Simulation summary

Compound	Space group	Method	Stiffness matrix element C11 [GPa]	Stiffness matrix element C12 [GPa]	Stiffness matrix element C13 [GPa]	Stiffness matrix element C22 [GPa]	Stiffness matrix element C23 [GPa]	Stiffness matrix element C33 [GPa]
Ca₂Sn₂S₅	Cmc2₁, orthorhombic	r2SCAN+rVV10	95.3	11.6	30.0	19.6	15.7	58.6